Calculations on Re on Al's site in RhAl (Pm-3m) (rich limits set by the pure elements or spontaneous vacancies, ignoring other compounds) with DFT-r2SCAN (remark: not checked against measurements) yield a solution energy of Re under Rh-rich conditions, relative to bulk Re of 2.17 eV and a solution energy of Re under Al-rich conditions, relative to bulk Re of 3.95 eV.